Simulation summary

Task: estimate the HSE06 result for a gallium monovacancy in GaN (gallium(III) nitride) (charge -2, spin 1/2, about Cs symmetry, nucleus: N with 3 Ga at 1.84 to 1.85 Å, 3.53 Å from the atom with the most spin, mean of 3 alike).
Answer: nitrogen-14 hyperfine interaction tensor eigenvalue closest to zero 1.01 MHz, intermediate-magnitude principal value of the ¹⁴N hyperfine tensor 1.02 MHz, ¹⁴N HFC tensor principal value of greatest magnitude 4.33 MHz and core-polarization contribution to the ¹⁴N isotropic hyperfine coupling constant -1.01 MHz